Crystal	Symmetry	Method	Elastic shear modulus [GPa]	Elastic modulus (E) [GPa]
orthorhombic Y$_{3}$Pt$_{2}$Zn$_{3}$	Cmcm	DFT (r2SCAN)	21	58
Ba5Ta4O15	P-3m1	DFT (r2SCAN)	68	172
tetragonal Mg$_{8}$CoPd$_{40}$Sb$_{7}$	I4/mmm	DFT (r2SCAN)	48	129
hexagonal BaIr$_{3}$Ga$_{2}$	P6/mmm	DFT (r2SCAN)	77	197
tetragonal CuMg$_{2}$GaSe$_{4}$	I$\bar{4}$2m	r2SCAN+rVV10	22	58
rhombohedral Ba$_{3}$Y$_{4}$O$_{9}$	R32	r2SCAN+rVV10	51	133
tetragonal Fe$_{4}$CoAl$_{5}$	P4/mmm	DFT (r2SCAN)	98	240
ScZrTe4	P2/m	r2SCAN+D4	14	35
hexagonal Ti$_{3}$C$_{2}$Bi	P6$_{3}$/mmc	DFT (r2SCAN)	77	196
cubic ScPt$_{2}$Al	Fm$\bar{3}$m	DFT (r2SCAN)	14	41
La2CuAl7	I4/mmm	DFT (r2SCAN)	52	127
tetragonal Mo$_{4}$Cr	I4/m	DFT (r2SCAN)	119	303